First-principles data

B19 MoRh (space group Pmma), (100) facet, d_slab = 8.8 Å by HSE06 hybrid DFT (remark: doubtful: it includes the strain energy of another functional's geometry) -> surface energy 2.50 J/m²
calcium silver germanide CaAgGe2 (space group Pnma), (010) facet, d_slab = 10.8 Å by r²SCAN+SOC (remark: doubtful: it includes the strain energy of another functional's geometry) -> surface energy 0.93 J/m²
ordered Mg0.2Zn0.8O (space group Immm), (010) facet, d_slab = 8.5 Å by r2SCAN meta-GGA -> surface energy 0.90 J/m²
zirconium tantalum carbide ZrTaC2 (space group Pmmn), (010) facet, d_slab = 9.1 Å by optB88-vdW (remark: doubtful: it includes the strain energy of another functional's geometry) -> surface energy 1.73 J/m²
VN (space group I41md), (110) surface, 5.6 Å film by HSE06 hybrid DFT (remark: doubtful: it includes the strain energy of another functional's geometry) -> surface energy 3.37 J/m²
LaRhGe (space group C2/m), (110) surface, 8.2 Å film by DFT (PBEsol) -> surface energy 1.49 J/m²
Sc2Zr2O7 (space group C2/m), (010) surface, 13.3 Å film by HSE12 (remark: doubtful: it includes the strain energy of another functional's geometry) -> surface energy 1.12 J/m²
lanthanum bismuth telluride La2BiTe (space group I41/amd), (101) facet, d_slab = 11.6 Å by optPBE-vdW -> surface energy 0.81 J/m²
orthorhombic cesium permanganate, (001) facet, d_slab = 11.9 Å by r2SCAN meta-GGA -> surface energy 0.12 J/m²
L12 DyAl3, (111) facet, d_slab = 7.3 Å by DFT (PBEsol) -> surface energy 1.47 J/m²
MgPb3S2Se2 (space group R3m), (11-20) facet, d_slab = 6.2 Å by DFT (PBEsol) -> surface energy 0.56 J/m²
MgGa2Al2 intermetallic (space group I4/mmm), (100) facet, d_slab = 6.2 Å by rMS-RPBEl (remark: doubtful: it includes the strain energy of another functional's geometry) -> surface energy 0.80 J/m²
potassium mercury telluride K2HgTe2 (space group C2/m), (010) facet, d_slab = 10.6 Å by MACE-MPA-0+D3(BJ) (machine-learned potential) -> surface energy 0.25 J/m²
GaAl2P2Sb (space group Cm), (010) facet, d_slab = 10.0 Å by HSE06 hybrid DFT -> surface energy 0.73 J/m²
Ba3Pd2Zn4 intermetallic (space group C2/m), (110) facet, d_slab = 8.3 Å by DFT-LDA -> surface energy 1.08 J/m²
hcp Ba (space group P63/mmc), (10-10) surface, 11.3 Å film by DFT (PBEsol) -> surface energy 0.39 J/m²